Calculations on Ti2RhPtSi2 (P-6m2) (on the lattice of Ti2RhPtGa2) with DFT (r2SCAN) yield a lowest optical-branch frequency at the BZ center (negative for an imaginary mode) of 87.63 cm⁻¹.
Calculations on Ga1 Ni1 Pd1 Ti1 (F-43m, no. 216) (in the TiPdNiAl lattice) with DFT (r2SCAN) yield a lowest optical-branch frequency at the BZ center (negative for an imaginary mode) of 72.91 cm⁻¹.
With DFT-PBEsol, we obtain for Al5 As4 In2 P3 (R3m, no. 160) (uniaxial strain ε = -4.5% along [0001]) a lowest optical-branch frequency at the BZ center (negative for an imaginary mode) of 35.19 cm⁻¹.
With MACE-MPA-0 (machine-learned potential), we obtain for Ag3 Au1 (I4/mmm, no. 139) (biaxially strained by -2% in the (001) plane) a lowest optical-branch frequency at the BZ center (negative for an imaginary mode) of 80.71 cm⁻¹.